Computed values

## Fm-3m Rb$_2$Se(111) deposited on Pbca HfO$_2$(011)
r²SCAN+rVV10 with HSE06 band edges results
VBM of Rb$_2$Se relative to HfO$_2$: 2.04 eV
CBM of Rb$_2$Se relative to HfO$_2$: -1.34 eV